Computed values

According to DFT (LDA), layered hexagonal AlN doped with 33.3 cat% Sc, held flat (epitaxially strained to the (0001) plane of the wurtzite phase at +1% biaxial strain, single Al32Sc16N48 SQS) (remark: not checked against measurements) has an energy relative to the wurtzite film of 117.0 meV per formula unit.
According to r2SCAN+rVV10, layered-hexagonal GaN with zero layer buckling imposed (in-plane lattice fixed to that of wurtzite (0001) at 0% biaxial strain) (remark: not checked against measurements) has an energy relative to the wurtzite film of 586.3 meV per formula unit.
According to DFT (LDA), layered hexagonal GaN doped with 8.33 cat% La, held flat (epitaxially strained to the (0001) plane of the wurtzite phase at -3% biaxial strain, single Ga44La4N48 SQS) (remark: not checked against measurements) has an energy relative to the wurtzite film of 559.6 meV per formula unit.
At the DFT (r2SCAN) level, layered hexagonal (held flat) GaN with Gd on 16.7% of the cation sites (clamped to the wurtzite phase's (0001) plane at -3% biaxial strain, one quasi-random Ga40Gd8N48 cell) (remark: not checked against measurements) shows an energy relative to the wurtzite film of 515.3 meV per formula unit.
According to DFT (LDA), layered hexagonal AlN doped with 8.33 cat% Sc, held flat (epitaxially strained to the (0001) plane of the wurtzite phase at +2% biaxial strain, single Al44Sc4N48 SQS) (remark: not checked against measurements) has an energy relative to the wurtzite film of 197.6 meV per formula unit.
At the DFT (r2SCAN) level, layered hexagonal Al0.67Sc0.33N doped with 8.33 cat% Ga, held flat (epitaxially strained to the (0001) plane of the wurtzite phase at +1% biaxial strain, single Al28Sc16Ga4N48 SQS) (remark: not checked against measurements) shows an energy relative to the wurtzite film of 195.0 meV per formula unit.
At the HSE06 on r2SCAN+rVV10 geometries level, layered hexagonal (held flat) ZnO with Mg on 50% of the cation sites (clamped to the wurtzite phase's (0001) plane at 0% biaxial strain, one quasi-random Zn24Mg24O48 cell) (remark: not checked against measurements) shows an energy relative to the wurtzite film of 206.7 meV per formula unit.
At the DFT-PBEsol level, layered-hexagonal AlN with zero layer buckling imposed (in-plane lattice fixed to that of wurtzite (0001) at 0% biaxial strain) (remark: not checked against measurements) shows an energy relative to the wurtzite film of 397.0 meV per formula unit.
At the DFT-PBEsol level, layered hexagonal (held flat) AlN with Lu on 16.7% of the cation sites (clamped to the wurtzite phase's (0001) plane at +2% biaxial strain, one quasi-random Al40Lu8N48 cell) (remark: not checked against measurements) shows an energy relative to the wurtzite film of 212.2 meV per formula unit.
According to DFT-PBEsol, layered hexagonal Al0.67Sc0.33N doped with 16.7 cat% B, held flat (epitaxially strained to the (0001) plane of the wurtzite phase at +2% biaxial strain, single Al24Sc16B8N48 SQS) (remark: not checked against measurements) has an energy relative to the wurtzite film of 189.7 meV per formula unit.
At the HSE06 on r2SCAN+rVV10 geometries level, layered hexagonal GaN doped with 16.7 cat% Y, held flat (epitaxially strained to the (0001) plane of the wurtzite phase at -3% biaxial strain, single Ga40Y8N48 SQS) (remark: not checked against measurements) shows an energy relative to the wurtzite film of 538.3 meV per formula unit.
At the DFT-PBEsol level, layered hexagonal GaN doped with 16.7 cat% Sc, held flat (epitaxially strained to the (0001) plane of the wurtzite phase at +3% biaxial strain, single Ga40Sc8N48 SQS) (remark: not checked against measurements) shows an energy relative to the wurtzite film of 281.4 meV per formula unit.